Computed values

Formula & Symmetry & Functional & Remark & Ratio of bulk to shear moduli (K/G) & P-wave velocity V$_P$ [km s⁻¹] & Shear wave velocity [km s⁻¹] & Average sound velocity [km s⁻¹] & Debye characteristic temperature [K] & Minimum lattice contribution to the thermal conductivity [W/(m·K)] \\
\hline
La$_3$Ga$_2$ & C2/c & r2SCAN & metallic, and in good metals electrons carry most of the heat & 2.23 & 3.46 & 1.83 & 2.05 & 200 & 0.43 \\